Simulation summary

Q: What does r2SCAN+rVV10 give for Ca6P3N [R-3]?
A: The phonon cutoff frequency is 428 cm⁻¹, the frequency of the highest longitudinal optical (LO) mode at the Γ point is 428 cm⁻¹, the centroid of the phonon DOS is 213 cm⁻¹, the Debye temperature from the mean lattice vibrational frequency is 409 K, the maximum phonon gap width Δω_max is 0 cm⁻¹ and the ZPE is 39.6 meV per atom.